First-principles data

## interstitial Mo atom in normal-density a-SiO2 generated by bond switching, averaged over the lowest-energy site in each cell
r2SCAN+rVV10 on r2SCAN geometries results
remark: not checked against measurements; the glass is a bond-switching model; inside a band
transition level above valence band (+3/+2): -0.07 eV

## α-quartz SiO2 (space group P3221), Mg on Si's site next to P on Si's site, net spin 1 μB at charge +2 and 0 μB at charge +1
HISS results
remark: it has rearranged away from the named sites; this method missed its lab check
transition level above valence band (+2/+1): 1.28 eV
transition level below conduction band (+2/+1): 7.70 eV